{"formula": "CoO", "sg": "P63mc", "xc": "BEEF-vdW", "remark": "not the ground state", "net magnetic moment [μB/atom]": 0.63}
{"formula": "CrTaC2", "sg": "P4/mmm", "case": "(110) surface, 4.3 Å film", "xc": "LDA", "remark": "doubtful", "net magnetic moment [μB/atom]": 0.00}
{"formula": "Ni6AlCu", "sg": "C2/m", "xc": "N12", "net magnetic moment [μB/atom]": 0.15}
{"formula": "PdCuBr6", "sg": "C2/m", "case": "nanosheet, 2-layer stack", "xc": "r2SCAN+D3(BJ)", "net magnetic moment [μB/atom]": 0.12}
{"formula": "Ti5Ga3", "sg": "I4/mcm", "case": "(101) slab, thickness t = 4.4 Å", "xc": "r²SCAN", "net magnetic moment [μB/atom]": 0.71}
{"formula": "Mn2AsSb", "sg": "P-6m2", "case": "(11-20) slab, thickness t = 3.7 Å", "xc": "v2-sregTM", "net magnetic moment [μB/atom]": 1.73}
{"formula": "Fe2AlSi", "sg": "P4/mmm", "case": "(110) surface, 15.7 Å film", "xc": "LDA", "net magnetic moment [μB/atom]": 0.22}
{"formula": "Mn2ZrGe2", "sg": "I4/mmm", "case": "(100) surface, 5.6 Å film", "xc": "r²SCAN", "net magnetic moment [μB/atom]": 1.45}